First-principles data

When Ga substituting for Si (site 2 of 2) in coesite (SiO2) in C2/c (1 in 8) is calculated with SevenNet-l3i5 (machine-learned potential), the substitution energy is 5.3 eV. When Sn substituting for Mn in β-MnO2 in P42/mnm (1 in 8) is calculated with GGA-PBE (remark: doubtful: it includes the strain energy of another functional's geometry), the substitution energy is 1.7 eV. We ran rSCAN on Se_As in As2GaIn5N4 in P31m, #157 (1 of 6 replaced) (remark: doubtful: it includes the strain energy of another functional's geometry) and found that its substitution energy is -0.7 eV. We ran SCAN on Si_Sb in Cu3SbSe4 in I-42m, #121 (1 of 4 replaced) (remark: doubtful: it includes the strain energy of another functional's geometry) and found that its substitution energy is -1.0 eV. When Se_Sb in AsGa3PSb in P3m1, #156 (1 of 4 replaced) is calculated with PET-OMat-S (machine-learned potential), the substitution energy is -0.7 eV. We ran GGA-PBEsol on Zn_Cr in α-Cr2O3 (1 of 16 replaced) and found that its substitution energy is 1.8 eV. When Cd substituting for In (site 1 of 2) in γ-InSe in R3m (1 in 14) is calculated with r2SCAN+D3(BJ)-ATM, the substitution energy is 0.9 eV. We ran PBE+D3(BJ) on I_S in 3R-CS2Ta2 (1 of 14 replaced) and found that its substitution energy is 1.0 eV. When Cl_S (site 1 of 2) in Mo4S2Se5Te in P3m1, #156 (1 of 6 replaced) is calculated with MACE-MPA-0+D3(BJ) (machine-learned potential), the substitution energy is 0.4 eV. We ran GGA-PBE on Ni_Fe in F2Fe2O8STe in C2, #5 (1 of 4 replaced) (remark: doubtful: it includes the strain energy of another functional's geometry) and found that its substitution energy is 2.1 eV. When Sb_Se in Hf3S4Se2 in P-3m1, #164 (1 of 8 replaced) is calculated with PBE+D3(BJ), the substitution energy is 2.4 eV. When Mo substituting for W in WGeSi in I4mm (1 in 9) is calculated with GGA-PBE, the substitution energy is -0.6 eV. When Nb_Ta in F3O2Ta2 in C2/c, #15 (1 of 8 replaced) is calculated with GGA-PBE, the substitution energy is -0.3 eV. We ran DFT-LDA on Ge_N in a sheet of BN (1 of 16 replaced) (remark: doubtful: it includes the strain energy of another functional's geometry) and found that its substitution energy is 8.7 eV. When Nb_Fe in bcc Fe (1 of 32 replaced) is calculated with GGA-PBEsol, the substitution energy is -0.1 eV. When Rb_Ba in BaRh2 in Fd-3m, #227 (1 of 8 replaced) is calculated with r²SCAN, the substitution energy is 2.4 eV. When Zr_Ti in C3NbTaTi in P3m1, #156 (1 of 4 replaced) is calculated with MACE-MPA-0 (machine-learned potential), the substitution energy is 0.2 eV. We ran DFT-LDA on Se_Te (next to 3 Sb) in InSSbTe2 in R3m, #160 (1 of 14 replaced) (remark: doubtful: it includes the strain energy of another functional's geometry) and found that its substitution energy is -0.1 eV. We ran SevenNet-l3i5 (machine-learned potential) on Pb_La in CuLaOSe in P4/nmm, #129 (1 of 8 replaced) and found that its substitution energy is 5.4 eV. When In_Zn (site 3 of 3) in ordered Mg0.4Zn0.6Te in Cm, #8 (1 of 9 replaced) is calculated with r²SCAN (remark: doubtful: it includes the strain energy of another functional's geometry), the substitution energy is 1.1 eV. We ran rSCAN on Se_P in ClGe2PZr2 in P4mm, #99 (1 of 4 replaced) (remark: doubtful: it includes the strain energy of another functional's geometry) and found that its substitution energy is -0.7 eV. We ran GGA-PBEsol on Fe_Mo in MoSi4Ti3 in Pmmm, #47 (at a (010) biaxial strain of -1.5% (ordered structure's axes), site fraction 1/4) and found that its substitution energy is 0.3 eV. When I substituting for Te (site 3 of 6) in a sheet of Bi3SbTe6 (1 in 12) is calculated with GGA-PBE, the substitution energy is 0.2 eV. We ran PW91 on Zn_Li (site 1 of 2) in Li2NbO6Ta in R3, #146 (1 of 8 replaced) (remark: doubtful: it includes the strain energy of another functional's geometry) and found that its substitution energy is 2.9 eV.